First-principles data

* Rb3BAs2 (C2/c), conduction electrons: HSE06 + spin-orbit coupling (PF/τ)_max (300 K, abs(S) ≥ 100 μV/K) 3.9 ×10¹⁰ W/(m K² s)
* Zn4B6O13 (I-43m), p-type carriers: HSE06 + spin-orbit coupling peak thermoelectric power factor per relaxation time at room temperature 23 ×10¹⁰ W/(m K² s), peak thermoelectric power factor per relaxation time at 600 K 27 ×10¹⁰ W/(m K² s), peak thermoelectric power factor per relaxation time at 900 K 27 ×10¹⁰ W/(m K² s)